Calculated properties

| Compound | Space group | Functional | Result |
|---|---|---|---|
| HfS2O8 | Pnma, orthorhombic | r²SCAN | elastic stiffness constant C44 39.8 GPa; elastic stiffness constant C55 61.1 GPa; elastic stiffness constant C66 38.1 GPa |
| Y4MnS7 | Cm | r²SCAN | elastic stiffness constant C11 123 GPa; elastic stiffness constant C12 44.5 GPa; elastic stiffness constant C13 56.1 GPa; elastic stiffness constant C22 161 GPa; elastic stiffness constant C23 46.5 GPa; elastic stiffness constant C33 121 GPa |